First-principles data

GGA-PBEsol run on (0001) surface of β-Si₃N₄ bearing 6.0 NH₂ and 6.0 NH per square nanometer, band of the rock of CH3 bonded to C (mixed with the rock of CH2 bonded to C and N; the lower in wavenumber of 2 such; one mode per cell) at the reacting site before the step N-Hf(NH2)(NEtMe)2* + NH3 → N-Hf(NH2)2(NEtMe)* + HNEtMe (earlier: Hf(NEtMe)4 binds at N-H and loses NEtMe as HNEtMe, then NH3 replaces the grafted group's NEtMe with NH2, releasing HNEtMe), lateral cell size 1.5 nm² (remark: not checked against measurements; rough, from few k-points) finished: infrared band strength per cell, summed over the two in-plane axes = 0.1 km/mol
GGA-PBEsol run on low-cristobalite SiO₂(101) (single-silanol coverage: 4.9 nm⁻²), band of the Si-Cl stretch of Cl bonded to Si (one mode per cell) at the reacting site after the step O-SiMe3* + SiH2Cl2 → O-SiH2Cl* + SiMe3Cl (earlier: SiMe3(NMe2) binds at O-H and loses NMe2 as HNMe2), lateral cell size 1.6 nm² (remark: not checked against measurements; the product may have lower forms) finished: infrared intensity I_⊥ (per cell, field perpendicular to the surface plane) = 4.7 km/mol